Simulation summary

compound & symmetry & case & functional & remark & E$_{surf}$ [J/m^2] \\
\hline
As$_{2}$Ni$_{2}$Sr(101) surface & #139 & 11.6 Å film & DFT-PBE & - & 0.70 \\
CuPt-ordered In$_{0.5}$Ga$_{0.5}$Sb(11$\bar{2}$0) surface & - & 11.4 Å film & PBE+D3(BJ) & doubtful: it includes the strain energy of another functional's geometry & 0.56 \\
BO$_{4}$Sb(110) surface & #141 & 6.7 Å film & r2SCAN+D3(BJ)-ATM & - & 1.54 \\
ordered Ga$_{0.75}$Al$_{0.25}$Sb(11$\bar{2}$0) surface & #156 & 10.8 Å film & PET-OMAD-S (machine-learned potential) & - & 0.50 \\
Al$_{5}$Zn$_{2}$(001) surface & #12 & 8.3 Å film & rSCAN & doubtful: it includes the strain energy of another functional's geometry & 0.99 \\
CGeSi$_{2}$(10$\bar{1}$0) surface & #186 & 11.8 Å film & SevenNet-0 (machine-learned potential) & - & 0.40 \\
hexagonal close-packed metallic lithium(0001) surface & - & 5.1 Å film & MEAM (force field) & - & 0.36 \\
hexagonal indium(III) nitride(10$\bar{1}$0) surface & - & 12.3 Å film & DFT-PBEsol & - & 1.36 \\
platinum digermanide(100) surface & #58 & 11.7 Å film & DFT-PBE & - & 1.40 \\
Sr2ZrTiO6 & I4/m & (100) surface, 11.2 Å film & MACE-MPA-0 (machine-learned potential) & - & 0.90 \\
umangite (Cu$_{3}$Se$_{2}$) & - & (100) surface plane, 9.4 Å film & MACE-MPA-0 (machine-learned potential) & - & 0.85 \\
lithium aluminum disulfide(11$\bar{2}$0) surface & #160 & 11.3 Å film & PBE+D3 & doubtful: it includes the strain energy of another functional's geometry & 0.50 \\
Ge$_{2}$Hf$_{3}$(100) surface & #127 & 10.6 Å film & DFT (r2SCAN) & doubtful: it includes the strain energy of another functional's geometry & 2.31 \\
CNNaO(11$\bar{2}$0) surface & #160 & 8.6 Å film & DFT (r2SCAN) & - & 0.27 \\
MoNW(110) surface & #109 & 7.5 Å film & DFT (r2SCAN) & doubtful: it includes the strain energy of another functional's geometry & 2.85 \\
C$_{2}$TaV(110) surface & #123 & 6.5 Å film & DFT (r2SCAN) & - & 1.55 \\